Q: What does r²SCAN give for monoclinic ordered MgScMo$_{0.5}$W$_{0.5}$O$_{4}$ [C2/m] (at 10 GPa) (remark: not the ground state)?
A: The net magnetization is 0.00 μB/atom.

Q: What does r²SCAN give for Ni3In [P63/mmc]?
A: The net magnetization is 0.21 μB/atom.

Q: What does PBEsol+SOC give for tetragonal PbCoCu$_{2}$O$_{4}$ [P4/mmm]?
A: The net magnetization is 0.22 μB/atom.

Q: What does LDA give for Rb2VF4 [I4/mmm] (+1% biaxial strain in the (001) plane)?
A: The net magnetization is 0.00 μB/atom.

Task: estimate the GGA-PBEsol result for rhombohedral TiVMo$_{2}$O$_{6}$ [R3] (biaxially strained by +1.2% in the (0001) plane) (remark: doubtful: it relaxed to a cell whose proportions differ from the given one's by over 8%).
Answer: net magnetization 0.09 μB/atom

Q: What does GGA-PBEsol give for CuV2O6 [P-1] (-0.5% uniaxial strain along [001])?
A: The net magnetization is 0.11 μB/atom.

Q: What does HSE give for orthorhombic CoPdAgIn [Pmmm] (keeping the PtPdAgIn lattice)?
A: The net magnetization is 0.50 μB/atom.

Task: estimate the r²SCAN+rVV10 result for cubic Ni$_{2}$AlSi [Fm-3m] (keeping the Ru$_{2}$AlSi lattice).
Answer: net magnetization 0.00 μB/atom

Q: What does rev-vdW-DF2 give for orthorhombic Fe$_{5}$Co [Cmmm] (keeping the Fe$_{5}$Ir lattice)?
A: The net magnetization is 2.41 μB/atom.

Task: estimate the AM05 result for monoclinic Ni$_{3}$CuPt$_{2}$ [C2/m].
Answer: net magnetization 0.41 μB/atom

Q: What does vdW-DF2 give for rhombohedral LiFe$_{2}$IO$_{6}$ [R3]?
A: The net magnetization is 0.00 μB/atom.

Q: What does MN12-SX give for cubic In$_{2}$MnZnF$_{6}$ [Fm-3m]?
A: The net magnetization is 0.50 μB/atom.

Task: estimate the LDA result for Fe2Co3Ge [P-3m1] (-3% uniaxial strain along [0001], other dimensions held).
Answer: net magnetization 1.68 μB/atom

Task: estimate the GGA-PBEsol result for cubic NbMnRuIr [F-43m] (biaxially strained by +0.5% in the (111) plane).
Answer: net magnetization 1.18 μB/atom

Q: What does SOGGA give for trigonal EuMn$_{2}$P$_{2}$ [P-3m1] (keeping the EuMn$_{2}$As$_{2}$ lattice)?
A: The net magnetization is 2.20 μB/atom.

Task: estimate the optB88-vdW+U result for monoclinic nickel gallium sulfide [C2/m] (-4.5% uniaxial deformation along [010]).
Answer: net magnetization 0.00 μB/atom